First-principles data

Q: What does DFT-r2SCAN give for delafossite PtCoO2 (+0.75% shear strain between [0001] and [11-20])?
A: The electron-phonon coupling constant λ is 0.065 and the electrons' mean free path at 300 K is 66.49 nm.

Task: estimate the DFT-r2SCAN result for Hf3ZrC2N2 (Cmmm).
Answer: electron-phonon coupling constant λ 0.469 and electrons' mean free path at 300 K 9.280 nm

Task: estimate the DFT-r2SCAN result for Ir3Au (Cmmm).
Answer: electron-phonon coupling constant λ 0.673 and electrons' mean free path at 300 K 3.113 nm

Q: What does DFT-r2SCAN give for ruthenium oxide (P42/mnm) (+5.4% shear strain between [110] and [001])?
A: The electron-phonon coupling constant λ is 0.639 and the electrons' mean free path at 300 K is 4.990 nm.

Task: estimate the DFT-PBEsol result for C15 LuIr2.
Answer: electron-phonon coupling constant λ 0.415 and electrons' mean free path at 300 K 3.413 nm

Task: estimate the DFT-PBEsol result for Sc2Pd2Zn (Immm) (on the lattice of Sc2Ni2Zn).
Answer: electron-phonon coupling constant λ 0.363 and electrons' mean free path at 300 K 5.761 nm

Q: What does DFT-r2SCAN give for Sc2TiN2 (Immm)?
A: The electron-phonon coupling constant λ is 0.450 and the electrons' mean free path at 300 K is 4.398 nm.

Task: estimate the DFT-PBEsol result for BaCd2 (Fd-3m) (on the lattice of BaIn2).
Answer: electron-phonon coupling constant λ 1.423 and electrons' mean free path at 300 K 1.696 nm

Q: What does DFT-r2SCAN give for ZnCuSi (F-43m)?
A: The electron-phonon coupling constant λ is 0.371 and the electrons' mean free path at 300 K is 13.53 nm.

Task: estimate the DFT-PBEsol result for Ta2ZrMoP4 (Pmm2) (on the lattice of Ta2NbMoP4) (remark: doubtful).
Answer: electron-phonon coupling constant λ 0.098 and electrons' mean free path at 300 K 18.94 nm

Q: What does DFT-PBEsol give for TaMo (Fd-3m)?
A: The electron-phonon coupling constant λ is 0.453 and the electrons' mean free path at 300 K is 11.56 nm.

Task: estimate the DFT-PBEsol result for MoIr2 (Cmcm).
Answer: electron-phonon coupling constant λ 0.377 and electrons' mean free path at 300 K 8.036 nm

Q: What does DFT-PBEsol give for ZrNi4In (F-43m)?
A: The electron-phonon coupling constant λ is 0.448 and the electrons' mean free path at 300 K is 3.822 nm.

Q: What does DFT-PBEsol give for WV3C4 (Pmm2) (on the lattice of WMo3C4) (remark: doubtful)?
A: The electron-phonon coupling constant λ is 1.503 and the electrons' mean free path at 300 K is 0.844 nm.

Q: What does DFT-PBEsol give for LuAlSi (Cmcm)?
A: The electron-phonon coupling constant λ is 0.270 and the electrons' mean free path at 300 K is 13.05 nm.

Q: What does DFT-PBEsol give for SrZnInAl2 (Imm2) (on the lattice of SrZnInGa2)?
A: The electron-phonon coupling constant λ is 0.318 and the electrons' mean free path at 300 K is 13.81 nm.

Task: estimate the DFT-r2SCAN result for TiTa2VC2 (Pm).
Answer: electron-phonon coupling constant λ 0.219 and electrons' mean free path at 300 K 9.245 nm

Task: estimate the DFT-r2SCAN result for V3Zn (Cmmm).
Answer: electron-phonon coupling constant λ 0.642 and electrons' mean free path at 300 K 3.261 nm

Task: estimate the DFT-r2SCAN result for NbWIr2 (Pmmm).
Answer: electron-phonon coupling constant λ 0.565 and electrons' mean free path at 300 K 7.826 nm

Task: estimate the DFT-r2SCAN result for Nb4CN3 (P2/m).
Answer: electron-phonon coupling constant λ 0.393 and electrons' mean free path at 300 K 6.807 nm

Q: What does DFT-PBEsol give for Sc3S4 (I4/mmm) (-1.6% biaxial strain in the (100) plane)?
A: The electron-phonon coupling constant λ is 0.242 and the electrons' mean free path at 300 K is 10.95 nm.

Task: estimate the DFT-r2SCAN result for Ba2AlAu (Amm2).
Answer: electron-phonon coupling constant λ 0.863 and electrons' mean free path at 300 K 2.696 nm

Task: estimate the DFT-PBEsol result for InAl3N2As2 (P3m1) (+0.5% biaxial strain in the (11-20) plane) (remark: doubtful).
Answer: electron-phonon coupling constant λ 0.162 and electrons' mean free path at 300 K 21.50 nm

Q: What does DFT-PBEsol give for La2Ir (Pnnm)?
A: The electron-phonon coupling constant λ is 0.490 and the electrons' mean free path at 300 K is 3.965 nm.

Task: estimate the DFT-r2SCAN result for MgTiCuZn (F-43m).
Answer: electron-phonon coupling constant λ 0.301 and electrons' mean free path at 300 K 6.581 nm

Q: What does DFT-r2SCAN give for NbTiMo2 (Imm2)?
A: The electron-phonon coupling constant λ is 0.482 and the electrons' mean free path at 300 K is 6.644 nm.

Q: What does DFT-r2SCAN give for Mo2Cu3Ag3 (Amm2) (on the lattice of Mo2Ru3Ag3)?
A: The electron-phonon coupling constant λ is 0.613 and the electrons' mean free path at 300 K is 1.628 nm.

Task: estimate the DFT-PBEsol result for HfNbSi (Ima2) (on the lattice of HfWSi).
Answer: electron-phonon coupling constant λ 0.351 and electrons' mean free path at 300 K 6.122 nm

Task: estimate the DFT-PBEsol result for PtPd3 (Cmmm).
Answer: electron-phonon coupling constant λ 0.357 and electrons' mean free path at 300 K 6.775 nm

Task: estimate the DFT-r2SCAN result for PtRu3 (Pm-3m).
Answer: electron-phonon coupling constant λ 0.628 and electrons' mean free path at 300 K 5.031 nm

Task: estimate the DFT-PBEsol result for Nb2ZrC3 (Immm).
Answer: electron-phonon coupling constant λ 0.628 and electrons' mean free path at 300 K 5.132 nm

Task: estimate the DFT-r2SCAN result for Ta3W4Ru (Pmm2).
Answer: electron-phonon coupling constant λ 0.620 and electrons' mean free path at 300 K 3.099 nm